DFT results

initially bare amorphous Al2O3 surface at an adsorbed HCl coverage of 5.4 nm⁻², A = 1.11 nm² per surface cell | HSE06//r²SCAN+rVV10 (remark: a rebuilt layer, which a real surface needn't reach; one patch of a glass that a learned potential made) | lowest unoccupied level of the slab's upper half (relative to vacuum) -2.70 eV